Relaxed structures from a DFT study of interstitial Al at the perfect 60° dislocation in Si (Fd-3m)

They can include metastable forms and reference structures, such as a clean host or a free molecule. Learned potentials proposed many of the starting structures, and made any amorphous part.

The defect in the dipole's cell (AlSi576, net moment 1 μB), relaxed in r2SCAN:
577
Lattice="18.2425 -18.9558 -1.0481 21.6862 18.9558 0.6063 0 0 15.3992" pbc="T T T"
Si 23.814 -0.415 -0.164
Si 25.947 0.44 -0.16
Si 17.628 -2.762 -0.054
Si 19.823 -16.199 0.006
Si 22.108 -15.401 0.021
Si 15.478 -3.598 0.01
Si 22.105 -3.564 -0.02
Si 24.314 -2.749 0.008
Si 15.475 -15.431 0.058
Si 15.632 -13.081 0.128
Si 22.272 -13.033 0.072
Si 24.547 -12.272 0.115
Si 17.839 -12.25 0.085
Si 17.888 -9.891 0.106
Si 24.593 -9.878 0.115
Si 20.099 -9.087 0.084
Si 13.499 -6.835 0.143
Si 20.048 -6.724 0.056
Si 26.843 -6.658 0.139
Si 15.641 -5.951 0.088
Si 22.259 -5.929 0.059
Si 11.3 -3.181 0.143
Si 13.537 -9.153 0.17
Si 26.85 -9.081 0.178
Si 29.1 -5.779 0.212
Si 29.099 -3.332 0.174
Si 11.337 -9.885 0.334
Si 10.895 -0.932 0.332
Si 31.535 -2.639 0.359
Si 9.127 -6.146 0.475
Si 38.804 -0.425 0.513
Si 32.229 -0.33 0.456
Si 34.504 0.399 0.52
Si 6.912 -6.787 0.594
Si 9.145 -3.86 0.584
Si 34.94 2.735 0.717
Si 4.991 -2.746 0.751
Si 30.788 3.833 0.882
Si 33.019 6.764 0.87
Si 5.435 -0.41 0.966
Si 7.711 0.309 1.038
Si 1.151 0.414 0.972
Si 30.803 6.12 0.985
Si 8.4 2.619 1.135
Si 28.595 9.862 1.125
Si 29.055 0.865 1.271
Si 28.638 3.127 1.288
Si 10.842 3.288 1.345
Si 10.841 5.741 1.302
Si 26.443 6.791 1.281
Si 13.087 9.055 1.324
Si 26.401 9.117 1.276
Si 24.302 13.07 1.339
Si 17.674 5.913 1.431
Si 24.293 5.932 1.373
Si 13.094 6.631 1.365
Si 19.885 6.712 1.424
Si 19.835 9.075 1.395
Si 15.342 9.861 1.376
Si 22.045 9.883 1.364
Si 22.095 12.242 1.387
Si 15.391 12.256 1.375
Si 17.665 13.02 1.412
Si 24.458 15.421 1.412
Si 15.622 2.725 1.499
Si 22.3 2.746 1.533
Si 17.829 3.547 1.515
Si 24.45 3.578 1.453
Si 17.834 15.388 1.463
Si 20.119 16.19 1.472
Si 13.977 -0.458 1.68
Si 20.53 -0.416 1.735
Si 16.116 0.388 1.671
Si 22.703 0.405 1.744
Si 27.159 -0.318 1.788
Si 18.755 -15.398 1.941
Si 18.756 -3.569 1.888
Si 14.379 -2.808 1.93
Si 20.94 -2.762 1.882
Si 16.517 -16.236 1.962
Si 18.926 -13.038 2
Si 21.166 -12.238 1.997
Si 21.217 -9.871 2.009
Si 16.794 -9.098 2.036
Si 23.456 -9.083 2.03
Si 16.737 -6.744 2.014
Si 23.418 -6.704 1.997
Si 18.922 -5.929 1.973
Si 25.653 -5.892 2.04
Si 12.366 -3.908 2.047
Si 25.541 -3.509 1.965
Si 27.782 -2.625 2.027
Si 14.575 -12.261 2.062
Si 14.61 -9.925 2.092
Si 27.974 -9.925 2.121
Si 12.436 -6.19 2.121
Si 30.232 -6.631 2.156
Si 32.52 -5.884 2.25
Si 10.235 -9.164 2.297
Si 32.642 -3.498 2.288
Si 34.989 -2.762 2.348
Si 31.198 0.701 2.303
Si 10.23 -6.864 2.361
Si 35.507 -0.432 2.438
Si 5.866 -5.965 2.542
Si 8.127 -2.953 2.544
Si 37.774 0.382 2.452
Si 5.94 -3.638 2.643
Si 33.957 3.615 2.663
Si 10.848 -0.899 2.777
Si 31.754 2.939 2.751
Si 34.055 5.945 2.766
Si 2.191 -0.395 2.897
Si 4.479 0.406 2.936
Si 8.569 -0.671 2.958
Si 4.952 2.743 2.994
Si 29.711 6.828 2.958
Si 29.696 9.131 3.023
Si 7.299 3.464 3.062
Si 7.419 5.855 3.097
Si 27.54 6.057 3.204
Si 9.708 6.596 3.204
Si 11.964 9.894 3.234
Si 25.311 9.927 3.198
Si 25.346 12.256 3.243
Si 12.149 2.623 3.326
Si 27.629 3.736 3.306
Si 14.285 5.875 3.311
Si 16.518 6.692 3.344
Si 23.188 6.734 3.295
Si 16.481 9.072 3.309
Si 23.135 9.087 3.278
Si 18.719 9.862 3.32
Si 18.773 12.23 3.333
Si 21.012 13.034 3.323
Si 25.549 2.795 3.397
Si 14.396 3.493 3.388
Si 21.173 3.56 3.44
Si 21.005 5.919 3.352
Si 21.19 15.393 3.386
Si 23.433 16.224 3.366
Si 12.691 0.304 3.507
Si 18.991 2.749 3.462
Si 17.226 -0.422 3.64
Si 19.389 0.403 3.636
Si 23.899 -0.396 3.696
Si 26.056 0.48 3.697
Si 22.108 -3.556 3.829
Si 17.638 -2.766 3.804
Si 19.819 -16.196 3.857
Si 15.468 -15.431 3.897
Si 22.103 -15.394 3.87
Si 22.27 -13.028 3.921
Si 17.839 -12.251 3.934
Si 20.1 -9.085 3.933
Si 20.05 -6.72 3.903
Si 15.642 -5.955 3.944
Si 22.263 -5.924 3.908
Si 15.491 -3.601 3.856
Si 11.223 -2.999 3.857
Si 24.322 -2.741 3.857
Si 15.629 -13.077 3.968
Si 24.544 -12.267 3.963
Si 17.888 -9.89 3.954
Si 24.592 -9.874 3.964
Si 26.849 -9.078 4.026
Si 13.514 -6.871 4.048
Si 26.84 -6.653 3.987
Si 29.091 -5.766 4.049
Si 29.081 -3.315 4.005
Si 13.544 -9.181 4.05
Si 11.338 -9.902 4.19
Si 31.51 -2.646 4.197
Si 32.095 -0.318 4.224
Si 9.138 -6.097 4.314
Si 34.424 0.405 4.333
Si 6.923 -6.755 4.437
Si 9.137 -3.799 4.409
Si 38.803 -0.429 4.367
Si 5.017 -2.747 4.616
Si 34.927 2.734 4.553
Si 33.015 6.747 4.726
Si 1.132 0.419 4.816
Si 30.801 3.795 4.751
Si 30.801 6.091 4.845
Si 5.538 -0.423 4.856
Si 7.882 0.288 4.975
Si 8.433 2.625 4.995
Si 28.599 9.892 4.971
Si 26.418 6.866 5.097
Si 26.392 9.175 5.107
Si 10.857 3.296 5.204
Si 10.847 5.746 5.157
Si 24.288 5.957 5.217
Si 13.098 6.633 5.218
Si 13.089 9.057 5.177
Si 19.835 9.076 5.245
Si 15.344 9.859 5.228
Si 22.045 9.886 5.211
Si 22.097 12.244 5.237
Si 15.393 12.251 5.229
Si 24.308 13.066 5.193
Si 15.612 2.725 5.346
Si 28.701 3.01 5.254
Si 24.44 3.606 5.303
Si 17.672 5.91 5.282
Si 19.884 6.711 5.274
Si 17.666 13.017 5.263
Si 17.835 15.382 5.314
Si 24.475 15.42 5.272
Si 20.117 16.187 5.321
Si 22.299 2.758 5.379
Si 17.825 3.543 5.365
Si 13.846 -0.502 5.502
Si 16.012 0.377 5.505
Si 20.557 -0.409 5.575
Si 22.721 0.417 5.575
Si 18.766 -3.568 5.743
Si 20.949 -2.757 5.734
Si 27.218 -0.326 5.678
Si 16.507 -16.232 5.808
Si 18.749 -15.401 5.792
Si 21.164 -12.239 5.849
Si 23.417 -6.704 5.848
Si 18.932 -5.927 5.825
Si 12.294 -3.737 5.811
Si 25.539 -3.507 5.817
Si 14.381 -2.811 5.768
Si 18.923 -13.04 5.851
Si 14.592 -12.275 5.918
Si 21.216 -9.871 5.86
Si 16.801 -9.094 5.887
Si 23.455 -9.084 5.881
Si 16.748 -6.739 5.865
Si 12.389 -6.062 5.937
Si 25.652 -5.89 5.891
Si 27.784 -2.637 5.882
Si 14.629 -9.949 5.952
Si 27.974 -9.918 5.971
Si 30.228 -6.614 6.002
Si 10.241 -9.143 6.138
Si 32.518 -5.875 6.096
Si 32.641 -3.485 6.13
Si 10.223 -6.841 6.202
Si 34.986 -2.758 6.192
Si 31.362 0.657 6.214
Si 35.463 -0.421 6.26
Si 37.752 0.387 6.29
Si 29.073 0.907 6.285
Si 5.883 -5.955 6.399
Si 8.189 -2.95 6.418
Si 5.984 -3.626 6.508
Si 33.999 3.623 6.522
Si 31.812 2.938 6.612
Si 34.071 5.95 6.62
Si 2.171 -0.394 6.725
Si 4.44 0.417 6.745
Si 4.951 2.748 6.835
Si 29.707 6.854 6.797
Si 8.772 -0.726 6.916
Si 7.299 3.479 6.902
Si 7.418 5.866 6.942
Si 29.701 9.154 6.864
Si 27.498 6.189 7.023
Si 27.566 3.908 7.079
Si 9.708 6.604 7.052
Si 23.188 6.749 7.144
Si 23.136 9.099 7.128
Si 11.962 9.906 7.081
Si 25.319 9.926 7.061
Si 25.36 12.259 7.101
Si 12.152 2.592 7.184
Si 25.548 2.827 7.228
Si 14.393 3.483 7.242
Si 14.283 5.868 7.163
Si 21.009 5.923 7.202
Si 16.516 6.688 7.195
Si 16.48 9.068 7.16
Si 18.717 9.859 7.171
Si 18.771 12.227 7.184
Si 21.009 13.029 7.173
Si 21.183 15.388 7.234
Si 23.42 16.224 7.208
Si 18.995 2.751 7.311
Si 21.177 3.563 7.292
Si 12.755 0.279 7.43
Si 17.223 -0.417 7.455
Si 23.851 -0.385 7.545
Si 19.398 0.405 7.466
Si 25.982 0.498 7.521
Si 17.63 -2.759 7.647
Si 19.823 -16.199 7.706
Si 22.108 -15.401 7.721
Si 15.481 -3.596 7.711
Si 22.118 -3.549 7.682
Si 24.329 -2.725 7.711
Si 15.479 -15.432 7.76
Si 15.634 -13.081 7.829
Si 22.273 -13.032 7.772
Si 24.548 -12.269 7.815
Si 17.841 -12.248 7.786
Si 17.891 -9.888 7.806
Si 24.595 -9.874 7.815
Si 20.102 -9.081 7.785
Si 13.501 -6.832 7.843
Si 20.054 -6.717 7.757
Si 26.844 -6.646 7.838
Si 15.642 -5.949 7.788
Si 22.266 -5.917 7.76
Si 11.301 -3.178 7.843
Si 13.539 -9.151 7.87
Si 26.851 -9.073 7.877
Si 29.096 -5.756 7.905
Si 29.093 -3.298 7.865
Si 11.34 -9.882 8.034
Si 10.895 -0.93 8.032
Si 31.533 -2.642 8.054
Si 32.203 -0.334 8.141
Si 9.129 -6.141 8.177
Si 38.799 -0.424 8.211
Si 34.486 0.397 8.221
Si 6.914 -6.78 8.295
Si 9.146 -3.856 8.285
Si 34.945 2.731 8.416
Si 4.992 -2.746 8.451
Si 30.8 3.839 8.57
Si 33.022 6.767 8.568
Si 5.436 -0.411 8.666
Si 7.711 0.309 8.737
Si 1.149 0.413 8.67
Si 29.047 0.934 8.713
Si 30.806 6.127 8.682
Si 8.4 2.619 8.834
Si 28.595 9.871 8.826
Si 28.633 3.18 8.98
Si 10.842 3.288 9.045
Si 10.841 5.742 9.001
Si 26.42 6.847 8.988
Si 13.087 9.06 9.023
Si 26.389 9.158 8.98
Si 24.302 13.07 9.04
Si 24.443 3.62 9.145
Si 17.675 5.914 9.131
Si 24.281 5.963 9.066
Si 13.094 6.634 9.064
Si 19.885 6.714 9.123
Si 19.835 9.077 9.095
Si 15.343 9.862 9.076
Si 22.045 9.885 9.064
Si 22.095 12.242 9.087
Si 15.391 12.256 9.077
Si 17.665 13.021 9.112
Si 24.458 15.42 9.113
Si 15.623 2.725 9.198
Si 22.305 2.76 9.232
Si 17.829 3.549 9.214
Si 17.833 15.389 9.163
Si 20.119 16.189 9.172
Si 13.977 -0.458 9.379
Si 20.548 -0.406 9.438
Si 16.116 0.389 9.37
Si 22.725 0.422 9.449
Si 27.227 -0.285 9.501
Si 18.756 -15.397 9.642
Si 18.763 -3.564 9.588
Si 14.378 -2.808 9.63
Si 20.948 -2.753 9.583
Si 16.519 -16.235 9.664
Si 18.929 -13.036 9.7
Si 21.168 -12.235 9.697
Si 21.222 -9.866 9.709
Si 16.794 -9.097 9.736
Si 23.461 -9.075 9.729
Si 16.74 -6.743 9.714
Si 23.427 -6.692 9.697
Si 18.925 -5.925 9.673
Si 25.664 -5.875 9.743
Si 12.366 -3.907 9.747
Si 25.56 -3.484 9.669
Si 27.81 -2.6 9.749
Si 14.572 -12.264 9.762
Si 14.609 -9.926 9.792
Si 27.975 -9.922 9.82
Si 12.436 -6.189 9.821
Si 30.229 -6.62 9.854
Si 10.236 -9.161 9.996
Si 32.518 -5.879 9.95
Si 32.639 -3.491 9.989
Si 34.987 -2.76 10.047
Si 31.149 0.707 9.984
Si 10.231 -6.862 10.062
Si 35.5 -0.429 10.137
Si 5.865 -5.963 10.245
Si 8.126 -2.952 10.245
Si 37.769 0.383 10.151
Si 5.939 -3.636 10.344
Si 31.749 2.936 10.445
Si 33.957 3.607 10.359
Si 10.847 -0.899 10.477
Si 34.051 5.939 10.465
Si 2.191 -0.397 10.596
Si 4.479 0.406 10.635
Si 8.569 -0.67 10.658
Si 4.953 2.743 10.693
Si 29.711 6.833 10.654
Si 29.698 9.135 10.722
Si 7.3 3.465 10.761
Si 7.42 5.856 10.796
Si 27.53 6.095 10.89
Si 9.709 6.598 10.902
Si 11.962 9.902 10.93
Si 25.307 9.936 10.913
Si 12.149 2.623 11.025
Si 27.621 3.784 10.993
Si 14.285 5.876 11.009
Si 16.519 6.692 11.044
Si 23.184 6.739 11
Si 16.481 9.072 11.01
Si 23.132 9.091 10.982
Si 18.719 9.862 11.021
Si 18.773 12.23 11.033
Si 25.345 12.262 10.951
Si 21.013 13.031 11.025
Si 25.538 2.838 11.079
Si 14.396 3.493 11.087
Si 21.171 3.565 11.139
Si 21.003 5.922 11.053
Si 21.19 15.391 11.086
Si 23.434 16.222 11.067
Si 12.69 0.304 11.206
Si 18.991 2.751 11.16
Si 17.226 -0.423 11.337
Si 19.389 0.405 11.332
Si 23.916 -0.384 11.404
Si 26.077 0.534 11.416
Si 22.12 -3.546 11.529
Si 17.637 -2.766 11.503
Al 28.913 0.524 11.544
Si 19.821 -16.195 11.556
Si 15.47 -15.426 11.597
Si 22.103 -15.393 11.569
Si 22.271 -13.028 11.62
Si 17.841 -12.248 11.633
Si 20.103 -9.08 11.632
Si 20.055 -6.715 11.602
Si 15.639 -5.959 11.643
Si 22.269 -5.916 11.608
Si 15.49 -3.603 11.555
Si 11.222 -3 11.556
Si 24.339 -2.732 11.563
Si 15.631 -13.073 11.667
Si 24.545 -12.266 11.662
Si 17.89 -9.887 11.654
Si 24.593 -9.874 11.662
Si 13.537 -9.189 11.749
Si 26.85 -9.077 11.725
Si 13.51 -6.877 11.747
Si 26.844 -6.654 11.688
Si 29.091 -3.314 11.715
Si 29.095 -5.77 11.758
Si 11.329 -9.917 11.887
Si 31.508 -2.633 11.899
Si 32.102 -0.299 11.916
Si 9.137 -6.098 12.014
Si 34.438 0.416 12.042
Si 6.923 -6.758 12.137
Si 9.137 -3.8 12.109
Si 38.805 -0.429 12.063
Si 5.016 -2.747 12.317
Si 34.93 2.741 12.255
Si 30.768 3.76 12.437
Si 32.999 6.727 12.424
Si 1.133 0.42 12.514
Si 30.781 6.063 12.542
Si 5.537 -0.422 12.556
Si 7.881 0.289 12.675
Si 8.434 2.625 12.695
Si 28.599 9.889 12.672
Si 26.422 6.853 12.808
Si 26.394 9.165 12.815
Si 28.693 2.858 12.875
Si 10.857 3.296 12.903
Si 10.847 5.747 12.855
Si 24.289 5.951 12.919
Si 13.097 6.635 12.915
Si 13.088 9.06 12.874
Si 19.834 9.075 12.947
Si 15.343 9.861 12.927
Si 22.046 9.882 12.917
Si 22.097 12.242 12.941
Si 15.392 12.253 12.928
Si 24.308 13.066 12.901
Si 15.611 2.724 13.045
Si 24.437 3.601 13.007
Si 17.671 5.909 12.982
Si 19.883 6.71 12.976
Si 17.665 13.017 12.962
Si 17.834 15.383 13.012
Si 24.474 15.42 12.976
Si 20.117 16.187 13.02
Si 22.295 2.758 13.076
Si 17.825 3.542 13.065
Si 13.845 -0.504 13.2
Si 16.01 0.376 13.203
Si 20.551 -0.413 13.269
Si 22.712 0.418 13.272
Si 18.764 -3.57 13.441
Si 20.947 -2.759 13.432
Si 27.246 -0.385 13.436
Si 16.507 -16.231 13.508
Si 18.749 -15.401 13.491
Si 18.923 -13.04 13.55
Si 21.164 -12.241 13.548
Si 23.416 -6.709 13.547
Si 18.931 -5.929 13.523
Si 12.292 -3.742 13.51
Si 25.54 -3.524 13.523
Si 14.379 -2.814 13.466
Si 14.588 -12.276 13.616
Si 21.215 -9.873 13.559
Si 16.799 -9.096 13.586
Si 23.455 -9.088 13.58
Si 16.747 -6.741 13.564
Si 12.385 -6.068 13.636
Si 25.652 -5.902 13.593
Si 27.794 -2.683 13.606
Si 14.626 -9.951 13.651
Si 27.975 -9.92 13.67
Si 30.232 -6.623 13.703
Si 10.234 -9.155 13.836
Si 32.518 -5.87 13.794
Si 32.642 -3.476 13.83
Si 10.219 -6.85 13.9
Si 34.989 -2.755 13.892
Si 31.378 0.657 13.932
Si 35.479 -0.421 13.961
Si 37.761 0.385 13.99
Si 5.882 -5.958 14.099
Si 8.188 -2.951 14.118
Si 5.984 -3.628 14.208
Si 33.987 3.622 14.22
Si 29.096 0.822 14.253
Si 31.793 2.943 14.315
Si 34.066 5.948 14.319
Si 2.17 -0.392 14.424
Si 4.439 0.418 14.444
Si 4.951 2.749 14.534
Si 29.701 6.833 14.495
Si 8.771 -0.727 14.616
Si 7.299 3.479 14.601
Si 7.418 5.866 14.641
Si 29.695 9.136 14.562
Si 27.584 3.799 14.746
Si 27.512 6.103 14.706
Si 9.708 6.603 14.751
Si 23.139 9.087 14.833
Si 11.965 9.901 14.782
Si 25.324 9.913 14.769
Si 25.362 12.25 14.805
Si 12.152 2.592 14.884
Si 25.538 2.782 14.927
Si 14.393 3.483 14.941
Si 14.282 5.868 14.862
Si 21.01 5.919 14.904
Si 16.515 6.687 14.895
Si 23.194 6.734 14.852
Si 16.478 9.067 14.859
Si 18.716 9.859 14.871
Si 18.77 12.226 14.884
Si 21.008 13.029 14.874
Si 21.182 15.389 14.933
Si 23.419 16.226 14.908
Si 18.993 2.748 15.01
Si 21.175 3.558 14.993
Si 12.755 0.278 15.129
Si 17.219 -0.42 15.152
Si 19.393 0.401 15.161
